ZrSeS2 (space group Pm) (temperature: 300, mass of: Se, mass: 32.1) was studied in Boltzmann equation in r2SCAN+rVV10, with Se's mass set to 32.1, where its wave-like tunneling fraction of the lattice thermal conductivity at 300 K from the Boltzmann transport equation in r2SCAN with the mass of one element altered equals 4 %, its Γ_4ph/Γ_total of heat-carrying phonons at 300 K (r2SCAN, BTE, mass of one element changed) equals 15 % and its Λ50 at 300 K (phonon BTE, r2SCAN, mass of one element changed) equals 13.7 nm.

ErSI (space group R-3m) (temperature: 300, mass of: I, mass: 35.5) was studied in Boltzmann equation in r2SCAN+rVV10, with I's mass set to 35.5, where its wave-like tunneling fraction of the lattice thermal conductivity at 300 K from the Boltzmann transport equation in r2SCAN with the mass of one element altered equals 2 %, its Γ_4ph/Γ_total of heat-carrying phonons at 300 K (r2SCAN, BTE, mass of one element changed) equals 6 % and its Λ50 at 300 K (phonon BTE, r2SCAN, mass of one element changed) equals 32.3 nm.

Within Boltzmann equation in r2SCAN, with Y's mass set to 140.9, zircon-type YVO4 (temperature: 300, mass of: Y, mass: 140.9) is found to have a wave-like tunneling fraction of the lattice thermal conductivity at 300 K from the Boltzmann transport equation in r2SCAN with the mass of one element altered of 5 %, a Γ_4ph/Γ_total of heat-carrying phonons at 300 K (r2SCAN, BTE, mass of one element changed) of 6 %, a Λ50 at 300 K (phonon BTE, r2SCAN, mass of one element changed) of 36.6 nm, a κL along a at 300 K (BTE, r2SCAN, one element's mass modified) of 7.60 W/(m K), a phonon thermal conductivity along the b axis at T = 300 K from r²SCAN Boltzmann transport calculations with the mass of one atomic species modified of 7.60 W/(m K) and a c-axis lattice thermal conductivity at 300 K from the Boltzmann transport equation in r2SCAN with the atomic mass of one element altered of 9.71 W/(m K).

Tb4CdO4Cl6 (space group P-3m1) (temperature: 300, mass of: Cd, mass: 24.3) was studied in Boltzmann equation in r2SCAN+rVV10, with Cd's mass set to 24.3, where its wave-like tunneling fraction of the lattice thermal conductivity at 300 K from the Boltzmann transport equation in r2SCAN with the mass of one element altered equals 1 %, its Γ_4ph/Γ_total of heat-carrying phonons at 300 K (r2SCAN, BTE, mass of one element changed) equals 6 % and its Λ50 at 300 K (phonon BTE, r2SCAN, mass of one element changed) equals 36.7 nm.

Within Boltzmann equation in r2SCAN, with Te's mass set to 16, K2ZnTe2 (space group Ibam) (temperature: 300, mass of: Te, mass: 16.0) is found to have a wave-like tunneling fraction of the lattice thermal conductivity at 300 K from the Boltzmann transport equation in r2SCAN with the mass of one element altered of 8 %, a Γ_4ph/Γ_total of heat-carrying phonons at 300 K (r2SCAN, BTE, mass of one element changed) of 11 % and a Λ50 at 300 K (phonon BTE, r2SCAN, mass of one element changed) of 24.5 nm.

SrRh2O4 (space group Pmmn) (temperature: 300, grain: 20, mass of: Sr, mass: 40.1) was studied in Boltzmann equation in r2SCAN, with Sr's mass set to 40.1, where its wave-like tunneling fraction of the lattice thermal conductivity at 300 K from the Boltzmann transport equation in r2SCAN with the mass of one element altered equals 1 %, its Γ_4ph/Γ_total of heat-carrying phonons at 300 K (r2SCAN, BTE, mass of one element changed) equals 4 %, its Λ50 at 300 K (phonon BTE, r2SCAN, mass of one element changed) equals 54.6 nm and its mean phonon thermal conductivity κph for 20 nm grains at 300 K from the Boltzmann transport equation with r2SCAN force constants and an altered mass for one atomic species equals 8.01 W/(m K).

Within Boltzmann equation in r2SCAN+rVV10, with Mg's mass set to 300, Dy2MgO2Cl4 (space group P-3m1) (temperature: 300, mass of: Mg, mass: 300.0) is found to have a wave-like tunneling fraction of the lattice thermal conductivity at 300 K from the Boltzmann transport equation in r2SCAN with the mass of one element altered of 1 %, a Γ_4ph/Γ_total of heat-carrying phonons at 300 K (r2SCAN, BTE, mass of one element changed) of 6 % and a Λ50 at 300 K (phonon BTE, r2SCAN, mass of one element changed) of 41.6 nm.

YAuO2 (space group R-3m) (temperature: 300, grain: 20, mass of: Au, mass: 63.5) was studied in Boltzmann equation in r2SCAN, with Au's mass set to 63.5, where its wave-like tunneling fraction of the lattice thermal conductivity at 300 K from the Boltzmann transport equation in r2SCAN with the mass of one element altered equals 3 %, its Γ_4ph/Γ_total of heat-carrying phonons at 300 K (r2SCAN, BTE, mass of one element changed) equals 24 %, its Λ50 at 300 K (phonon BTE, r2SCAN, mass of one element changed) equals 12.3 nm and its mean phonon thermal conductivity κph for 20 nm grains at 300 K from the Boltzmann transport equation with r2SCAN force constants and an altered mass for one atomic species equals 2.98 W/(m K).

Within Boltzmann equation in r2SCAN, with Ca's mass set to 173, CaTh(PO4)2 (space group Pc) (temperature: 300, mass of: Ca, mass: 173.0) is found to have a wave-like tunneling fraction of the lattice thermal conductivity at 300 K from the Boltzmann transport equation in r2SCAN with the mass of one element altered of 15 %, a Γ_4ph/Γ_total of heat-carrying phonons at 300 K (r2SCAN, BTE, mass of one element changed) of 8 % and a Λ50 at 300 K (phonon BTE, r2SCAN, mass of one element changed) of 22.4 nm.

Within Boltzmann equation in r2SCAN, with Ag's mass set to 23, delafossite AgScO2 (space group R-3m) (temperature: 300, grain: 20, mass of: Ag, mass: 23.0) is found to have a wave-like tunneling fraction of the lattice thermal conductivity at 300 K from the Boltzmann transport equation in r2SCAN with the mass of one element altered of 1 %, a Γ_4ph/Γ_total of heat-carrying phonons at 300 K (r2SCAN, BTE, mass of one element changed) of 19 %, a Λ50 at 300 K (phonon BTE, r2SCAN, mass of one element changed) of 125.1 nm and a mean phonon thermal conductivity κph for 20 nm grains at 300 K from the Boltzmann transport equation with r2SCAN force constants and an altered mass for one atomic species of 7.43 W/(m K).

Within Boltzmann equation in r2SCAN, with H's mass set to 4, BeH2 (space group I-42d) (temperature: 300, mass of: H, mass: 4.0) is found to have a wave-like tunneling fraction of the lattice thermal conductivity at 300 K from the Boltzmann transport equation in r2SCAN with the mass of one element altered of 5 %, a Γ_4ph/Γ_total of heat-carrying phonons at 300 K (r2SCAN, BTE, mass of one element changed) of 32 %, a Λ50 at 300 K (phonon BTE, r2SCAN, mass of one element changed) of 9.2 nm, a κL along a at 300 K (BTE, r2SCAN, one element's mass modified) of 9.52 W/(m K), a phonon thermal conductivity along the b axis at T = 300 K from r²SCAN Boltzmann transport calculations with the mass of one atomic species modified of 9.52 W/(m K) and a c-axis lattice thermal conductivity at 300 K from the Boltzmann transport equation in r2SCAN with the atomic mass of one element altered of 7.46 W/(m K).